DFT results

When a 5-layer stack of H-MoTe2 in AbA CaC BcB CaC AbA stacking (stacking sequence read from the bottom up, capital letters denote anions) is calculated with DFT (LDA) (remark: not checked against measurements), the theoretical VBM–CBM gap is 0.8 eV.